{"formula": "Si vacancy near the interface of nitrided SiO2 on 4H-SiC(11-20)", "case": "interface 1, 2.2 Å inside the 4H-SiC", "xc": "HSE", "remark": "one site in one model; a metastable level; the defect moves or rebonds away from this site; includes a wider rearrangement of the stack; a broken-symmetry spin state; this method missed its lab check", "(0/-1) charge transition level above the VBM of 4H-SiC [eV]": 2.48}